DFT results

* lead ruthenium bismuth oxide (Pb2RuBiO6) (P21/c), (001) surface, 4.2 Å slab: PBEsol (remark: not the ground state) density of states within about 0.2 eV of the Fermi energy 0.413 states/eV per atom, DOS spin polarization near EF 43.25 %, maximum site-projected spin moment 0.147 μ_B
* iridium germanide (IrGe4) (P3121), Pt-on-Ge substitution (site 2 of 3), site fraction 1/24: PBEsol ΔE_sub 0.27 eV